DFT results

Gd2S3-type Sc2O3(100) surface, 8.4 Å thick by r2SCAN+rVV10 → computed band gap 3.24 eV [expt.: bulk Sc2O3 (bixbyite, Ia-3): band gap = 6.3 eV]
Mg2Ag3In in Cmmm by r2SCAN+D3(BJ)+SOC (remark: doubtful: it includes the strain energy of another functional's geometry) → energy of formation -0.18 eV per atom
SrLa2Cu6(10-10) surface in P6/mmm, hexagonal, 12.8 Å thick by DFT (r2SCAN) → density of states within about 0.2 eV of the Fermi level 0.727 states/eV per atom
Fe5Pt3PdNi(110) surface in P4mm, tetragonal, 7.5 Å thick by hybrid DFT (HSE06) → net moment 1.89 μB per atom
Ta4WRu in P4/mmm by PET-OMat-S (machine-learned potential) → bulk modulus 222 GPa
BaRh2In5 in Immm by PET-OMAD-S (machine-learned potential) → shear modulus (Hill average) 25.39 GPa, Young's modulus (Hill average) 66.79 GPa, Poisson's ratio (Hill average) 0.315, longitudinal speed of sound in a polycrystal 3.409 km/s, transverse speed of sound in a polycrystal 1.772 km/s, elastic Debye temperature 206.0 K
Hf6NbC7 in R-3m, rhombohedral, C_i (q = 0) defect, 42-atom host supercell by DFT (PBEsol) → density of states within about 0.4 eV of the Fermi level 0.210 states/eV per atom
PbGe8C in Cm, monoclinic by DFT (PBEsol) (remark: doubtful: the cell's symmetry or starting geometry may have kept it from a lower structure) → lattice constant a 6.834 Å, lattice constant b 3.949 Å
Nb2Mn3Ge in R-3m, rhombohedral, V_Ge (q = 0) defect, 24-atom host supercell by DFT (PBEsol) → density of states within about 0.4 eV of the Fermi level 1.155 states/eV per atom, spin polarisation near the Fermi level 28.21 %, largest spin moment on one atom 1.189 μB
orthorhombic perovskite BaTiO3, Lu_Ba defect, doped with 12.5% lutetium by DFT (r2SCAN) (remark: doubtful: the result may have an error that comes from the set-up or the analysis) → mean distance from the doped site to its 12 nearest neighbours 2.753 Å
In4GaAsSb4 in Imm2, orthorhombic by DFT (PBEsol) → bulk modulus 46 GPa
Ti2WCuAl8 in Amm2, orthorhombic, Ge_Al defect (next to 6 Al, 2 Cu, 2 Ti and 2 W), 1-in-24 replacement by DFT (PBEsol) → substitution energy 0.31 eV
HAlSeO5 in C2/c, monoclinic by hybrid DFT (HSE06) → energy of formation -1.52 eV per atom
Na2InGaS4 in I-4, tetragonal by DFT (r2SCAN) → energy of formation -1.12 eV per atom
IrCoZn6 in Pmm2, orthorhombic, Ga_Zn defect (site 1 of 4), 1-in-24 replacement by DFT (r2SCAN) → lattice constant a 4.220 Å, lattice constant b 5.216 Å, lattice constant c 4.773 Å, mean distance from the doped site to its 12 nearest neighbours 2.672 Å, change in volume per atom 0.329 %
Au8ZnAl2 in P-1 by PET-OMAD-S (machine-learned potential) → volume 16.6 Å³ per atom